Computed values

Calculations on polar orthorhombic (Pca21) ZrO2 with Ba on 3.12% of the cation sites and compensating vacancies on 1.56% of the O sites ((001) film at 0% biaxial strain, one quasi-random Zr31BaO63 cell, uniform polarization reversal with oxygen crossing the cation planes, through Pbcm) with LDA (remark: not checked against measurements) yield a ferroelectric switching barrier of 129.3 meV per formula unit, an energy difference between the reversed and initial states at fixed dopant positions of -0.1 meV per formula unit and a Ps along c (ΔP/2) of 63.2 μC/cm2.

With LDA, we obtain for polar Pca2₁ ZrO2 containing Gd on 6.25% of cation sites together with compensating O-site vacancies on 1.56% of O sites ((111) thin film, in-plane biaxial strain 0%, one Zr30Gd2O63 quasirandom supercell, homogeneous ferroelectric switching with the path passing through the tetragonal polymorph) (remark: not checked against measurements) a ferroelectric switching barrier of 26.7 meV per formula unit, an energy difference between the reversed and initial states at fixed dopant positions of 15.3 meV per formula unit and a Ps along c (ΔP/2) of 49.5 μC/cm2.